Calculated properties

With PBE+D3(BJ), we obtain for an isolated sheet of tetragonal SbOBr (P4/nmm, No. 129) (1-layer-thick film) an ionization energy of 6.72 eV.
Calculations on a neutral Vac_S center (site 3 of 3) in a sheet of ordered PtSe₀.₂₅S₁.₇₅ (supercell of 36 atoms) with PBE (remark: doubtful) yield an ionization energy of 5.87 eV.
Calculations on an isolated sheet of trigonal PtPBr (P3m1, No. 156) (1-layer-thick film) with optB88-vdW (remark: doubtful) yield an ionization energy of 6.03 eV.
With r²SCAN, we obtain for the (11-20) surface of YAlO3 (R-3c) (7.9 Å film) an ionization energy of 6.72 eV.
Calculations on tetragonal LiBO₂(110) surface (thickness t = 6.0 Å) with PBE yield an ionization energy of 6.43 eV.
With PBEsol+D3(BJ)+SOC, we obtain for an isolated sheet of rhombohedral ordered GaTe₀.₅Se₀.₅ (R3m, No. 160) (3 layers thick) (remark: doubtful) an ionization energy of 5.19 eV.
Calculations on orthorhombic HfO₂(100) surface (Pca2₁, No. 29) (thickness t = 5.2 Å) with AM05 yield an ionization energy of 7.17 eV.
With PBE0@PBE, we obtain for monoclinic SnGe₂STe₂(010) surface (Cm, No. 8) (thickness t = 6.3 Å) an ionization energy of 5.30 eV.
Calculations on a (101)-oriented film of Ga₂ZnS₄ (with a thickness of about 9 Å, orientation given in the ordered crystal's own axes) with HSE06@PBE yield an ionization energy of 7.05 eV.
Calculations on an isolated sheet of rhombohedral Sb₂STe₂ (R3m, No. 160) (1-layer-thick film) with LDA (remark: doubtful) yield an ionization energy of 5.07 eV.
Calculations on an isolated sheet of hexagonal HfSe₂ (P6₃/mmc, No. 194) (4 layers thick) with LDA yield an ionization energy of 5.95 eV.
Calculations on an isolated sheet of BiSbSeTe₂ with rVV10 yield an ionization energy of 5.17 eV.
Calculations on an isolated sheet of AsSbBr₃I₃ with PBE (remark: doubtful) yield an ionization energy of 6.74 eV.
Calculations on the (010) surface of Ga5As3Sb2 (Cm) (8.4 Å film) with SCAN yield an ionization energy of 4.94 eV.
Calculations on ZB InP(110) surface (thickness t = 6.3 Å) with PBE+D3(BJ) yield an ionization energy of 5.23 eV. Experiment gives it an ionisation energy of 5.69 eV (zincblende, (110) face, 300 K, photoemission).
Calculations on monoclinic SiO₂(100) surface (P2₁, No. 4) (thickness t = 13.1 Å) with revTPSS yield an ionization energy of 6.51 eV. As measured, SiO2 (amorphous) has an ionisation energy of 9.4 eV.
With PBE, we obtain for an isolated sheet of Sn₄TeSSe₂ an ionization energy of 3.84 eV.
With AM05, we obtain for tetragonal Zn₅S₂Se₂Te(100) surface (I-4m2, No. 119) (thickness t = 8.1 Å) an ionization energy of 5.17 eV.
Calculations on an isolated sheet of GeBiSbTeSe₃ with PBEsol (remark: doubtful) yield an ionization energy of 5.67 eV.
With r²SCAN, we obtain for NaCl-type LiI(110) surface (thickness t = 4.3 Å) an ionization energy of 6.36 eV. Experimentally, LiI (Fm-3m) has an ionisation energy of 7.3 eV (photoemission threshold).
With PBE+D3(BJ), we obtain for an isolated sheet of monoclinic ordered WSe₁.₅Te₀.₅ (C2/m, No. 12) (2 layers thick) an ionization energy of 4.44 eV.
With PBEsol, we obtain for an isolated sheet of ZrHfP₂ICl an ionization energy of 5.58 eV.
Calculations on trigonal Al₂GaPAs₂(11-20) surface (P3m1, No. 156) (thickness t = 4.0 Å) with r2SCAN+D3(BJ) yield an ionization energy of 5.87 eV.
With PBEsol, we obtain for rhombohedral ordered AlP₀.₅As₀.₅(11-20) surface (R3m, No. 160) (thickness t = 3.9 Å) an ionization energy of 5.85 eV.